| Compound | Symmetry | Functional | C44 [GPa] | ν_VRH | Polycrystalline P-wave velocity [km/s] | Transverse sound velocity vt of the polycrystalline aggregate [km/s] | Elastic Debye temperature θD [K] |
|---|---|---|---|---|---|---|---|
| Pt2Ag3 intermetallic | R-3m | PET-OMat-S (machine-learned potential) | 29.22 | 0.349 | 3.799 | 1.831 | 240.2 |